First-principles data

1. (100)-oriented BaNb₇O₉ surface [No. 123], terminated by Nb₅O₄ over BaNb₂O₅: r2SCAN electron work function 3.1 eV
2. yttrium(III) sulfide [No. 62], vacant Y site, direct coordinates 0.19 0.25 0.5, Wyckoff symbol 4c: r2SCAN with HSE06 band edges (remark: further charges may be stable) (+1/-3) charge transition level above the VBM 0.92 eV, (+1/-3) charge transition level below the CBM 0.53 eV
3. BiSnSbO6 [P312], Sb vacancy, in the growth that favours it most: r2SCAN with HSE06 band edges (remark: further charges may be stable) defect formation energy at mid-gap 5.01 eV
4. (011)-oriented BaUTiO₆ surface [No. 14], terminated by O over O and Ba, from the bulk band edges: r2SCAN E_vac − E_CBM 3.6 eV
5. HfCo2Si2 [I4/mmm], neutral Hf vacancy, Hf-rich: r2SCAN unrelaxed formation energy E_f 4.15 eV, change in total magnetic moment 0.0 Bohr magnetons
6. scheelite scandium vanadate, H interstitial: DD-RSH-CAM (+1/0) charge transition level above the VBM 2.35 eV, (+1/0) charge transition level below the CBM 2.56 eV
7. monoclinic ZrO2 [P21/c], N on O's site next to a vacancy of O: PBE0 (remark: at or just beyond a band edge in HSE06) (-1/-2) charge transition level above the VBM 5.62 eV, (-1/-2) charge transition level below the CBM 0.35 eV
8. (010)-oriented Sr₂NdBiO₆ surface [No. 14], terminated by O over O and SrO: r2SCAN (remark: 4f levels left out) calculated band gap at the surface 1.64 eV
9. (101)-oriented SmSF surface [No. 129], terminated by S over F, from the bulk band edges: HSE06 (remark: 4f levels left out) ionization potential 6.7 eV
10. lithium scandate [No. 141], vacant Li site: r2SCAN with HSE06 band edges (0/-1) charge transition level above the VBM 0.94 eV, (0/-1) charge transition level below the CBM 4.81 eV
11. SrSnV₂O₈ [No. 15], H interstitial: r2SCAN with HSE06 band edges (+1/0) charge transition level above the VBM 3.59 eV, (+1/0) charge transition level below the CBM 1.27 eV
12. SrₓBa₁₋ₓBi₂Ta₂O₉ (x = 0.5) [No. 139], chemically disordered alloy: r2SCAN (remark: The cell didn't keep the structure that is given, since the atoms of one kind of site moved 0.47 Å together, so its values are those of a distorted form) atomic volume 14 A^3/atom
13. InSb0.978N0.022 [F-43m], random alloy: r2SCAN+rVV10 average first-neighbour In–Sb interatomic distance 2.82 Å, average first-neighbour In–N interatomic distance 2.25 Å
14. 3C-silicon carbide, Znᵢ diffusion, 2+ charge state: CCSD(T) embedded in RPA+ (remark: The region's orbitals weren't clearly set apart from the rest in both structures, so the two regions may not be alike; this method missed its lab check) activation energy for 3D migration 1.97 eV
15. Sr2MgUO6 [P21/c], Mg on U's site: r2SCAN with HSE06 band edges (-3/-4) charge transition level above the VBM 2.37 eV, (-3/-4) charge transition level below the CBM 1.66 eV
16. 1T-niobium disulfide [No. 164], neutral vacant Nb site, Nb-rich regime: r2SCAN+rVV10 unrelaxed formation energy E_f 5.02 eV, change in total magnetic moment 0.0 Bohr magnetons
17. (011)-oriented CuMg₂(PO₄)₂ surface [No. 2], terminated by Mg over O: r2SCAN specific surface energy 0.9 J m⁻²
18. Ti2Ru3As2 [R3m], (01-12) surface, ending in half a plane of Ru over 2 Ti, from the bulk band edges: r2SCAN ionization potential 3.7 eV
19. FeB4 [Pnnm], dilute Y solute on Fe's site: r2SCAN solution enthalpy at the solid solubility limit 9.35 eV, misfit volume ΔV 16.6 Å³ per solute atom
20. (102)-oriented SrNiC₂ surface [No. 38], terminated by 2 C over Sr, from the bulk band edges: HSE06 E_vac − E_CBM 2.0 eV
21. WMoSe₂S₂ [No. 187], vacant S site: r2SCAN+rVV10 with HSE06 band edges (remark: further charges may be stable) luminescence band width at 300 K for capture of a hole by the defect with charge -1 0.18 eV
22. La2CoMnO6 [R-3]: r2SCAN+U shortest Mn–O distance 1.91 Å, shortest Co–O distance 2.05 Å, shortest La–O distance 2.42 Å
23. LaV₃O₉ [No. 11], La interstitial: r2SCAN with HSE06 band edges (remark: further charges may be stable) zero-phonon energy for hole capture at a centre of charge +2 2.68 eV, relaxation energy E_rel (hole capture, initial charge +2) 0.40 eV, average phonon energy for hole capture in charge state +2 85 meV, lower bound on the HR factor for hole capture at charge +2 4.7, ΔE_b (classical, nonradiative hole capture, q = +2) 3.23 eV, luminescence band maximum for radiative capture of a hole by the defect with charge +2 2.28 eV
24. Mg₂ZnP₂ [No. 156], Zn-on-P antisite defect, 1a site at (0, 0, 0.61): r2SCAN with HSE06 band edges (remark: further charges may be stable) luminescence band width at 300 K for capture of an electron by the defect with charge +1 0.34 eV
25. smithsonite (zinc carbonate) [No. 167]: r2SCAN shortest C–O distance 1.29 Å, shortest Zn–O distance 2.11 Å
26. LaCmO₂Br₂ [No. 99]: r2SCAN+rVV10 size of the spin moment μ_S per curium atom with spin-orbit interaction included 6.21 Bohr magnetons
27. (011̄2)-oriented BaSn₂Sb₂ surface [No. 166], terminated by Sn over Sb: r2SCAN+rVV10 mean tensile surface stress (τ_11 + τ_22)/2 0.2 N/m
28. urusovite (CuAlO(AsO₄)), (100) facet, terminated by Cu over O, from the bulk band edges: HSE06 ionization potential 9.2 eV
29. aluminum nitride, Ag interstitial: r2SCAN with HSE06 band edges zero-phonon energy for hole capture at a centre of charge 0 4.37 eV, relaxation energy E_rel (hole capture, initial charge 0) 1.37 eV, average phonon energy for hole capture in charge state 0 61 meV, ΔE_b (classical, nonradiative hole capture, q = 0) 1.64 eV, luminescence band maximum for radiative capture of a hole by the defect with charge 0 3.00 eV, luminescence band width at 300 K for capture of a hole by the defect with charge 0 0.75 eV
30. CuBSeS [No. 9], S-on-B antisite defect: HSE06 (-2/-3) charge transition level above the VBM 2.06 eV, (-2/-3) charge transition level below the CBM 0.32 eV
31. Fe5Al4Si [P4/mmm], (105) surface, ending in Fe5Al4Si over Fe5Al4Si: r2SCAN electron work function 4.6 eV
32. (201̄)-oriented yttrium oxyorthogermanate surface [No. 15], terminated by O over O: r2SCAN calculated band gap at the surface 4.38 eV